When hexagonal Ta$_3$CN$_2$ (#189) is calculated with r²SCAN+D3(BJ)-ATM, the D(E) averaged from about 0.2 eV below to about 0.2 eV above E$_F$ is 0.455 states/eV per atom. We ran optB88-vdW on η-Sn$_4$Au (#68) (+1.6% uniaxial strain along [100]) and found that its D(E) averaged from about 0.2 eV below to about 0.2 eV above E$_F$ is 0.457 states/eV per atom. When trigonal InNiAu$_2$Cu (#156) (on the lattice of CuAu2AgIn) is calculated with LDA, the D(E) averaged from about 0.2 eV below to about 0.2 eV above E$_F$ is 0.605 states/eV per atom. When CaScRh2 (P4/mmm) (on the lattice of CaYRh2) is calculated with HSE03+SOC (remark: doubtful), the D(E) averaged from about 0.2 eV below to about 0.2 eV above E$_F$ is 0.374 states/eV per atom and the Fermi velocity averaged over the Fermi surface is 6.043 10⁵ m/s. When rhombohedral GaSbAs$_2$ (#166) (on the lattice of GaAlAs2) is calculated with SOGGA, the D(E) averaged from about 0.2 eV below to about 0.2 eV above E$_F$ is 0.286 states/eV per atom, the Fermi velocity averaged over the Fermi surface is 13.56 10⁵ m/s, the unscreened plasma energy averaged over polarisation directions is 9.267 eV, the bare in-plane plasma frequency ω$_p$,ab is 9.091 eV, the ħω_p,c is 9.611 eV and the orientationally averaged ρλ figure of merit is 8.658 10⁻¹⁶ Ω m². When trigonal SnPtO (#156) is calculated with HSE06, the D(E) averaged from about 0.2 eV below to about 0.2 eV above E$_F$ is 0.215 states/eV per atom and the Fermi velocity averaged over the Fermi surface is 5.239 10⁵ m/s. We ran r²SCAN on monoclinic PtBa$_4$P (#10) and found that its D(E) averaged from about 0.2 eV below to about 0.2 eV above E$_F$ is 0.624 states/eV per atom. We ran PBEsol on tetragonal Al$_4$Co (#139) (+3.38% shear strain between [110] and [001]) and found that its D(E) averaged from about 0.2 eV below to about 0.2 eV above E$_F$ is 0.433 states/eV per atom, its unscreened plasma energy averaged over polarisation directions is 6.553 eV, its orientationally averaged ρλ figure of merit is 9.322 10⁻¹⁶ Ω m², its strain energy E$_s$ is 2.686 meV/atom and its shear stress is 1.756 GPa. We ran mBEEF on tetragonal NiNb (#123) and found that its D(E) averaged from about 0.2 eV below to about 0.2 eV above E$_F$ is 0.893 states/eV per atom and its Fermi velocity averaged over the Fermi surface is 4.554 10⁵ m/s. We ran PBEsol+SOC on trigonal VWTiC$_3$ (#156) (-1% biaxial strain in the (10-10) plane) and found that its D(E) averaged from about 0.2 eV below to about 0.2 eV above E$_F$ is 0.471 states/eV per atom. We ran r²SCAN+rVV10 on orthorhombic Ni$_2$Ti (#63) (+2% uniaxial strain along [010], other dimensions held) (remark: doubtful: the average over energy may be far from the value at the Fermi level itself, and can even change the other way) and found that its D(E) averaged from about 0.2 eV below to about 0.2 eV above E$_F$ is 0.861 states/eV per atom. When tetragonal PdKLiH$_2$ (#107) is calculated with PBEsol, the D(E) averaged from about 0.2 eV below to about 0.2 eV above E$_F$ is 0.068 states/eV per atom. When tetragonal Al$_2$Y$_4$O (#139) (on the lattice of Y4In2O) is calculated with HSE12 (remark: doubtful: the average over energy may be far from the value at the Fermi level itself, and can even change the other way), the D(E) averaged from about 0.2 eV below to about 0.2 eV above E$_F$ is 0.179 states/eV per atom. We ran PBEsol on tetragonal Fe$_2$MnTi$_3$ (#123) and found that its D(E) averaged from about 0.2 eV below to about 0.2 eV above E$_F$ is 0.591 states/eV per atom, its spin polarisation near the Fermi level is -30.96 %, its VRH shear modulus G is 89.01 GPa, its Young's modulus E in the Hill approximation is 232.9 GPa, its elastic stiffness constant C$_{11}$ is 377.8 GPa and its elastic stiffness constant C$_{12}$ is 117.9 GPa. We ran optB86b-vdW on beta-MoB$_2$ (#166) (at 2.5 GPa) and found that its D(E) averaged from about 0.2 eV below to about 0.2 eV above E$_F$ is 0.314 states/eV per atom. We ran mBEEF on MnCo (Pmma) and found that its D(E) averaged from about 0.2 eV below to about 0.2 eV above E$_F$ is 0.760 states/eV per atom and its Fermi velocity averaged over the Fermi surface is 3.364 10⁵ m/s. When MgCuO2 (Cmme) ([010] axis strained uniaxially by -3%) is calculated with PBEsol+U, the D(E) averaged from about 0.2 eV below to about 0.2 eV above E$_F$ is 0.238 states/eV per atom. When cubic HfSi (#225) is calculated with LDA, the D(E) averaged from about 0.2 eV below to about 0.2 eV above E$_F$ is 0.262 states/eV per atom, the Fermi velocity averaged over the Fermi surface is 4.469 10⁵ m/s and the energy difference ΔE with respect to the Pnma phase is 293.9 meV/atom. We ran WC on trigonal InNbHfC (#164) and found that its D(E) averaged from about 0.2 eV below to about 0.2 eV above E$_F$ is 0.281 states/eV per atom. We ran HSE06 on cubic Ta$_3$Si (#221) and found that its D(E) averaged from about 0.2 eV below to about 0.2 eV above E$_F$ is 0.652 states/eV per atom and its Fermi velocity averaged over the Fermi surface is 4.127 10⁵ m/s. We ran HSE06 on triclinic WScBe$_2$S$_3$O$_3$ (#1) (remark: doubtful: a missing or small moment may come from starting with too little spin, or none) and found that its D(E) averaged from about 0.2 eV below to about 0.2 eV above E$_F$ is 0.312 states/eV per atom. We ran HSE06 on hexagonal CuRu$_5$ (#187) and found that its D(E) averaged from about 0.2 eV below to about 0.2 eV above E$_F$ is 0.676 states/eV per atom. We ran LDA on tetragonal Co$_4$MoTi$_5$ (#123) (+0.75% biaxial strain in the (110) plane) and found that its D(E) averaged from about 0.2 eV below to about 0.2 eV above E$_F$ is 1.059 states/eV per atom. We ran r²SCAN on tetragonal Al$_3$Ru$_2$Mg (#123) and found that its D(E) averaged from about 0.2 eV below to about 0.2 eV above E$_F$ is 0.213 states/eV per atom, its unscreened plasma energy averaged over polarisation directions is 4.365 eV, its bare in-plane plasma frequency ω$_p$,ab is 4.749 eV, its ħω_p,c is 3.473 eV, its orientationally averaged ρλ figure of merit is 18.75 10⁻¹⁶ Ω m² and its basal-plane ρλ is 15.91 10⁻¹⁶ Ω m².